First-principles data

Pd<sub>5</sub>Au<sub>4</sub>Sn [#65] by r2SCAN → enthalpy of formation -0.3 eV atom⁻¹
Ba23PbSb8(BO3)8 [P3m1] by r2SCAN → enthalpy of formation -2.5 eV atom⁻¹
lanthanum oxybromide [#129] by r²SCAN+rVV10 → enthalpy of formation -3.3 eV atom⁻¹
Co3Ge4 [C2/m] by r2SCAN → enthalpy of formation 0.0 eV atom⁻¹
CaZr2C2O [P4/nmm] by r2SCAN → enthalpy of formation -1.7 eV atom⁻¹
Ba<sub>2</sub>Y<sub>2</sub>Sc<sub>6</sub>In<sub>4</sub>O<sub>3</sub> [#139] by r2SCAN → enthalpy of formation -1.4 eV atom⁻¹
CoOsO<sub>4</sub> [#12] by r2SCAN → enthalpy of formation -1.2 eV atom⁻¹
Tl<sub>2</sub>CdO<sub>2</sub> [#166] by r2SCAN → enthalpy of formation -0.9 eV atom⁻¹
lithium pyrosilicate [#148] by r2SCAN → enthalpy of formation -2.5 eV atom⁻¹
BeIn<sub>15</sub>As<sub>15</sub>Se [#8] by HSEsol → enthalpy of formation -0.3 eV atom⁻¹
BaSr2Mg6N6 [P-31m] by r²SCAN+rVV10 → enthalpy of formation -0.9 eV atom⁻¹
Mo2AlC MAX phase [P63/mmc] by r2SCAN → enthalpy of formation -0.2 eV atom⁻¹
LiF<sub>2</sub> [#58] by r²SCAN+rVV10 → enthalpy of formation -2.1 eV atom⁻¹
VMo<sub>3</sub>O<sub>8</sub> [#1], nonmagnetic calculation by r2SCAN → enthalpy of formation -2.2 eV atom⁻¹
ZrTa2O7 [C2/c] by HSEsol → enthalpy of formation -3.2 eV atom⁻¹
Mo<sub>3</sub>ZnSi<sub>5</sub> [#178] by r2SCAN → enthalpy of formation -0.4 eV atom⁻¹
ZrMn<sub>6</sub>AlSn<sub>5</sub> [#187] by r2SCAN → enthalpy of formation -0.2 eV atom⁻¹
magnesium germanium arsenide [#122] by r2SCAN → enthalpy of formation -0.4 eV atom⁻¹
Y<sub>2</sub>MgAs<sub>2</sub>Te [#129] by r²SCAN+rVV10 → enthalpy of formation -1.5 eV atom⁻¹
CdIn<sub>2</sub>Zr<sub>2</sub>S<sub>8</sub> [#44] by r2SCAN → enthalpy of formation -1.2 eV atom⁻¹
CaHf<sub>2</sub>SiO<sub>7</sub> [#63] by r2SCAN → enthalpy of formation -3.5 eV atom⁻¹
Al8V7O24(PO4) [P1] by HSE06 → enthalpy of formation -2.8 eV atom⁻¹
BaBeO2 [Cmce] by HSEsol → enthalpy of formation -2.9 eV atom⁻¹
BaCu<sub>2</sub>GeSe<sub>2</sub>S<sub>2</sub> [#40] by r2SCAN → enthalpy of formation -0.9 eV atom⁻¹